a-HfO2 (6.7 OH/nm²), reaction [C6H5N]H* + LaCp3 → [C6H5N]La(C5H5)2* + CpH (LaCp3 = tris(cyclopentadienyl)lanthanum) at a full inhibitor layer of aniline (bound by aniline + OH* → C6H6N* + H2O; 4.2 per nm²), less one molecule per cell,, 1.19 nm² periodic slab, gas held at 10 Pa | transition-state theory on ωB97M-V//r2SCAN+rVV10 (remark: not checked against measurements; one patch of a glass that a learned potential made; with estimated vibrations) | activation energy of the reaction from the adsorbed state, from the local Arrhenius slope at 250 °C 2.10 eV | log10(k/s⁻¹) from the adsorbed state at 250 °C -7.1 | common logarithm of the rate coefficient for the reverse process (per second) at 250 °C 9.0 | log10 γ (γ = reaction probability per collision) at 250 °C -14.0
Cl-covered Cu(100) (θ = 0.5 ML, fourfold hollow, c(2×2)), reaction Cl* + MoO2Cl2 → MoO2Cl3* (bound by one of its O in the place of that Cl), 1.01 nm² supercell | rev-vdW-DF2//r2SCAN+rVV10 (remark: r2SCAN+rVV10 missed its lab check on barriers; a higher saddle may lie on the way; the saddle may be that of another motion) | reaction barrier from the adsorbed state 0.85 eV | transition-state energy relative to the separated reactants 0.51 eV
bare Rh(111), bis(ethylcyclopentadienyl)ruthenium adsorbed, 0.99 nm² cell | optB88-vdW//r2SCAN+rVV10 (remark: not checked against measurements; crowded by its periodic images; its electronic state is in doubt; r2SCAN+rVV10's magnetism here may be an artefact; the adsorbed molecule has a nearly broken bond) | energy of molecular adsorption, with negative values meaning bound -2.27 eV
bare Ru(0001), reaction CH3O3S* + H2O → MeSO3H + OH* at a full inhibitor layer of methanesulfonic acid (bound by MeSO3H → CH3SO3* + ½ H2; 5.7 per nm²), 1.57 nm² cell | optB88-vdW//r2SCAN+rVV10 (remark: r2SCAN+rVV10 missed its lab check on layers' densities and losses; the reference surface relaxed to a lower form; the top comes before the co-reactant splits) | reaction barrier from the adsorbed state 2.51 eV | transition-state energy relative to the separated reactants 2.00 eV
clean (001) surface of C54-TiSi2, H2O adsorbed on a full inhibitor layer of butylphosphonic acid (bound by BuPO3H2 → PC4H10O3* + H*; 3.8 per nm²), 1.57 nm² supercell | optB88-vdW//r2SCAN+rVV10 (remark: r2SCAN+rVV10 missed its lab check on layers' densities and losses; includes a rearrangement of the surface; the slab has a lower form) | energy of molecular adsorption, with negative values meaning bound -0.77 eV
W (110), bare, reaction C6H18NSi2* → CH2* + C5H16NSi2* at a full inhibitor layer of hexamethyldisilazane (bound by SiMe3(NHSiMe3) → Si2C6H18N* + ½ H2; 2.0 per nm²), 1.48 nm² supercell | optB88-vdW//r2SCAN+rVV10 (remark: r2SCAN+rVV10 missed its lab check on layers' densities and losses; some of the layer's molecules broke further as it was packed; the products may lie far above their lowest places) | E_rxn, adsorbed final state 0.01 eV
monoclinic ZrO2(-111), hydroxylated (4.5 bridging OH per nm²), H2O adsorbed on a full inhibitor layer of ethanol (bound by EtOH + OH* → C2H5O* + H2O; 4.5 per nm²), 1.33 nm² supercell | rev-vdW-DF2//r2SCAN+rVV10 (remark: r2SCAN+rVV10 missed its lab check on layers' densities and losses) | energy of molecular adsorption, with negative values meaning bound -1.10 eV
clean (110) surface of NiAl, reaction MoCl5 → MoCl4* + Cl* at a full inhibitor layer of butanethiol (bound by BuSH → C4H9S* + ½ H2; 6.5 per nm²), 0.92 nm² periodic slab, gas held at 10 Pa | transition-state theory on optB88-vdW//r2SCAN+rVV10 (remark: not checked against measurements; a higher saddle may lie on the way; a surface atom is drawn up, over an unknown barrier; an unconfirmed saddle; the adsorbed precursor is ionized, so this holds only at about one per cell; the inhibitors move aside, over an unknown barrier; the product can fall back, so it assumes a further step that takes 1 s; with estimated vibrations) | log10 of the net rate per site in s⁻¹ at 250 °C, ignoring competing reactions -16.6 | log10 of the net rate per site in s⁻¹ at 400 °C, ignoring competing reactions -16.0 | log10 of the net rate per site in s⁻¹ at 550 °C, ignoring competing reactions -15.6
bare Pt(111), reaction MoO2(acac)2 → MoO(acac)2* + O* (MoO2(acac)2 = bis(acetylacetonato)dioxomolybdenum), 1.67 nm² cell, gas at 10 Pa | transition-state theory on optB88-vdW//r2SCAN+rVV10 (remark: r2SCAN+rVV10 missed its lab check on sticking probabilities; a higher saddle may lie on the way; an unconfirmed saddle; its electronic state is in doubt; with estimated vibrations) | log10(k/s⁻¹) from the adsorbed state at 250 °C 5.2
Si0.5Ge0.5(100)-(2×1) slab with one H adsorbed on each atom of the surface dimers, reaction Si-H* + Ru(dmbd)(CO)3 → Si-Ru(CO)3(dmbd·H)* (Ru(dmbd)(CO)3 = tricarbonyl(2,3-dimethylbutadiene)ruthenium), 1.22 nm² periodic slab, gas held at 10 Pa | transition-state theory on ωB97M-V//r2SCAN+rVV10 (remark: r2SCAN+rVV10 missed its lab check on sticking probabilities; one random arrangement of the alloy; the product can fall back, so it assumes a further step that takes 1 s; the saddle may be that of another motion; with estimated vibrations) | log10 of the net rate per site in s⁻¹ at 150 °C, ignoring competing reactions -12.4 | log10 of the net rate per site in s⁻¹ at 250 °C, ignoring competing reactions -10.7 | log10 of the net rate per site in s⁻¹ at 350 °C, ignoring competing reactions -11.0 | log10 of the net rate per site in s⁻¹ at 450 °C, ignoring competing reactions -11.4
a-SiO2 (4.1 OH/nm²), HfCl4 adsorbed on a full inhibitor layer of (dimethylamino)dimethyl(3,3,3-trifluoropropyl)silane (bound by SiMe2(C2H4CF3)(NMe2) + H* → SiC5H10F3* + C2H7N; 2.1 per nm²), less one molecule per cell,, 1.45 nm² supercell | rev-vdW-DF2//r2SCAN+rVV10 (remark: not checked against measurements; one patch of a glass that a learned potential made; the slab has a lower form) | energy of molecular adsorption, with negative values meaning bound -0.71 eV
amorphous MoO3 with 4.1 OH/nm² (model of the native oxide on Mo), bis(ethylcyclopentadienyl)ruthenium adsorbed on a full inhibitor layer of 3-hexyne (bound by hexyne + H* → C6H11*; 2.7 per nm²), less one molecule per cell,, 1.46 nm² supercell | transition-state theory on optB88-vdW//r2SCAN+rVV10 (remark: not checked against measurements; one patch of a glass that a learned potential made; with estimated vibrations) | Arrhenius activation energy E_a,des for desorption of the intact molecule, T = 250 °C 0.98 eV | log10(k_des/s⁻¹) for molecular desorption at 150 °C 6.5 | log10(k_des/s⁻¹) for molecular desorption at 250 °C 8.8 | log10(k_des/s⁻¹) for molecular desorption at 350 °C 10.3
amorphous-like RuO2 layer on Ru(0001) with 3.8 surface OH per nm² (modelling Ru's native oxide), reaction [C4H9S]* + Ru(EtCp)2 → EtCp* + [C4H9S]Ru(EtCp) (Ru(EtCp)2 = bis(ethylcyclopentadienyl)ruthenium) at a full inhibitor layer of butanethiol (bound by BuSH + OH* → C4H9S* + H2O; 3.8 per nm²), less one molecule per cell,, 1.57 nm² supercell | r2SCAN+rVV10 (remark: not checked against measurements; from a constrained structure, not a true saddle; one patch of a glass that a learned potential made; the reference layer relaxed to a lower form) | reaction barrier from the adsorbed state 2.98 eV
SiC (4H polytype, (0001) surface, one H bound to each top Si), reaction Si-H* + Hf(MeCp)2Me(OMe) → Si-Me* + HfH(MeCp)2(OMe) (Hf(MeCp)2Me(OMe) = methoxo(methyl)bis(methylcyclopentadienyl)hafnium), 0.98 nm² supercell | r2SCAN+rVV10 (remark: on the hexagonally stacked one of this polytype's two terraces) | Bader charge on the reacting Si atom in the transition state 2.78 e | Bader charge on the reacting H atom in the transition state -0.66 e | Bader charge on the reacting Hf atom in the transition state 2.28 e | Bader charge on the reacting C atom in the transition state -0.55 e
clean (100) surface of TiN, reaction MoCl5 → MoCl4* + Cl* at a full inhibitor layer of iodoethane (bound by EtI → C2H5* + I*; 1.7 per nm²), less one molecule per cell,, 1.78 nm² periodic slab, gas held at 10 Pa | transition-state theory on r2SCAN+rVV10 (remark: not checked against measurements; an unconfirmed saddle; its electronic state is in doubt; the inhibitors move aside, over an unknown barrier; the product can fall back, so it assumes a further step that takes 1 s; with estimated vibrations) | log10 of the net rate per site in s⁻¹ at 250 °C, ignoring competing reactions 1.5 | log10 of the net rate per site in s⁻¹ at 400 °C, ignoring competing reactions 1.3 | log10 of the net rate per site in s⁻¹ at 550 °C, ignoring competing reactions 1.2
bare cubic TaN(100), distorted versus amorphous SiO2 with 4.1 OH per nm², initial uptake of MoOCl4 with no inhibitor, p_precursor = 10 Pa | transition-state theory on r2SCAN+rVV10 (no better than guessing on published processes) (remark: this method missed its lab check on sticking probabilities; first steps on ideal surfaces, not a film's selectivity; one patch of a glass that a learned potential made; the slab has a lower form; this approach missed its lab check on selectivity; uptake on TaN(100) may be too high) | orders of magnitude in uptake-rate ratio, TaN(100) over SiO2, at 250 °C 1.2 | orders of magnitude in uptake-rate ratio, TaN(100) over SiO2, at 400 °C 1.8 | orders of magnitude in uptake-rate ratio, TaN(100) over SiO2, at 550 °C 2.3